Computed values

With HSE06, we obtain for C on Si's site next to O on C's site in 3C-SiC [F-43m] (in its lowest form at each charge) (remark: not checked against measurements) a change in formation energy at a hydrostatic volume change of -1.5% (charge +1, Fermi level at the valence band top) of -183 meV, a change in formation energy at a hydrostatic volume change of +1.5% (charge +1, Fermi level at the valence band top) of 174 meV, a change in formation energy at -2% biaxial strain in the (001) plane in the most favourable orientation (charge +1, Fermi level at the valence band top) of -264 meV, a change in formation energy at +2% biaxial strain in the (001) plane in the most favourable orientation (charge +1, Fermi level at the valence band top) of 435 meV, a change in formation energy at -1% strain under uniaxial stress along [110] in the most favourable orientation (charge +1, Fermi level at the valence band top) of -106 meV and a change in formation energy at +1% strain under uniaxial stress along [110] in the most favourable orientation (charge +1, Fermi level at the valence band top) of 30 meV.

Calculations on an Ag_Au center in Au with PBEsol (remark: this method missed its lab check) yield a change in formation energy at a hydrostatic volume change of -1.5% of -9 meV, a change in formation energy at a hydrostatic volume change of +1.5% of 7 meV, a change in formation energy at -2% biaxial strain in the (111) plane of -4 meV, a change in formation energy at +2% biaxial strain in the (111) plane of 10 meV, a change in formation energy at -1% strain under uniaxial stress along [100] of 0 meV and a change in formation energy at +1% strain under uniaxial stress along [100] of 0 meV.

With HSE06, we obtain for the O_i-O_i complex in Si (ground-state structure at each charge state q) a change in formation energy at a hydrostatic volume change of -1.5% (charge 0) of 184 meV, a change in formation energy at a hydrostatic volume change of +1.5% (charge 0) of -183 meV, a change in formation energy at -2% biaxial strain in the (001) plane in the most favourable orientation (charge 0) of 300 meV, a change in formation energy at +2% biaxial strain in the (001) plane in the most favourable orientation (charge 0) of -312 meV, a change in formation energy at -1% strain under uniaxial stress along [110] in the most favourable orientation (charge 0) of -8 meV and a change in formation energy at +1% strain under uniaxial stress along [110] in the most favourable orientation (charge 0) of -151 meV.

With HSE06, we obtain for the H_i-F_O complex in MgO (ground-state structure at each charge state q) (remark: the pair may not be bound; not checked against measurements) a change in formation energy at a hydrostatic volume change of -1.5% (charge +2, Fermi level at the valence band top) of 129 meV, a change in formation energy at a hydrostatic volume change of +1.5% (charge +2, Fermi level at the valence band top) of -128 meV, a change in formation energy at -2% biaxial strain in the (001) plane in the most favourable orientation (charge +2, Fermi level at the valence band top) of 315 meV, a change in formation energy at +2% biaxial strain in the (001) plane in the most favourable orientation (charge +2, Fermi level at the valence band top) of -208 meV, a change in formation energy at -1% strain under uniaxial stress along [110] in the most favourable orientation (charge +2, Fermi level at the valence band top) of 101 meV and a change in formation energy at +1% strain under uniaxial stress along [110] in the most favourable orientation (charge +2, Fermi level at the valence band top) of 9 meV.

With HSE06, we obtain for the F_N-F_N complex in GaN (ground-state structure at each charge state q) (remark: not checked against measurements) a change in formation energy at a hydrostatic volume change of -1.5% (charge 0) of 172 meV, a change in formation energy at a hydrostatic volume change of +1.5% (charge 0) of -181 meV, a change in formation energy at -2% biaxial strain in the (001) plane (charge 0) of 384 meV, a change in formation energy at +2% biaxial strain in the (001) plane (charge 0) of -477 meV, a change in formation energy at -1% strain under uniaxial stress along [100] in the most favourable orientation (charge 0) of 8 meV and a change in formation energy at +1% strain under uniaxial stress along [100] in the most favourable orientation (charge 0) of -136 meV.

With HSE06, we obtain for Mn on C's site in C [Fd-3m] (in its lowest form at each charge) a change in formation energy at a hydrostatic volume change of -1.5% (charge +1, Fermi level at the valence band top) of 396 meV, a change in formation energy at a hydrostatic volume change of +1.5% (charge +1, Fermi level at the valence band top) of -386 meV, a change in formation energy at -2% biaxial strain in the (001) plane in the most favourable orientation (charge +1, Fermi level at the valence band top) of 1052 meV, a change in formation energy at +2% biaxial strain in the (001) plane in the most favourable orientation (charge +1, Fermi level at the valence band top) of -668 meV, a change in formation energy at -1% strain under uniaxial stress along [110] in the most favourable orientation (charge +1, Fermi level at the valence band top) of 274 meV and a change in formation energy at +1% strain under uniaxial stress along [110] in the most favourable orientation (charge +1, Fermi level at the valence band top) of -169 meV.

Calculations on the Mg_Hf-C_O complex in monoclinic HfO2 (ground-state structure at each charge state q) with HSE06 (remark: the supercell may bias an open shell's anisotropy; not checked against measurements) yield a change in formation energy at a hydrostatic volume change of -1.5% (charge 0) of 41 meV, a change in formation energy at a hydrostatic volume change of +1.5% (charge 0) of -21 meV, a change in formation energy at -2% biaxial strain in the (001) plane (charge 0) of 1 meV, a change in formation energy at +2% biaxial strain in the (001) plane (charge 0) of -105 meV, a change in formation energy at -1% strain under uniaxial stress along [100] (charge 0) of 67 meV and a change in formation energy at +1% strain under uniaxial stress along [100] (charge 0) of -62 meV.

With HSE06, we obtain for Cu on La's site in hexagonal La2O3 [P-3m1] (in its lowest form at each charge) (remark: not checked against measurements) a change in formation energy at a hydrostatic volume change of -1.5% (charge -2, Fermi level at the valence band top) of 67 meV, a change in formation energy at a hydrostatic volume change of +1.5% (charge -2, Fermi level at the valence band top) of -89 meV, a change in formation energy at -2% biaxial strain in the (001) plane (charge -2, Fermi level at the valence band top) of -34 meV, a change in formation energy at +2% biaxial strain in the (001) plane (charge -2, Fermi level at the valence band top) of -327 meV, a change in formation energy at -1% strain under uniaxial stress along [100] in the most favourable orientation (charge -2, Fermi level at the valence band top) of -73 meV and a change in formation energy at +1% strain under uniaxial stress along [100] in the most favourable orientation (charge -2, Fermi level at the valence band top) of -57 meV.